Calculated properties

When the surface reaction CH$_{3}$C(O)CHC(CH$_{2}$)O* + O* ⟶ CH$_{2}$C(O)CHC(CH$_{2}$)O* + OH* on the Mo(111) slab is calculated with rev-vdW-DF2 (remark: not checked against measurements), the reaction energy for separately adsorbed reactants and products is 0.25 eV.